Calculated properties

With r2SCAN, we obtain for Al2B6P2Sb5As (Cm) (remark: doubtful: the cell and its end members may not have kept one structure) an E_mix (ref. AlB3PAs3 and AlB3PSb3, both Pm) of -18.50 meV/atom.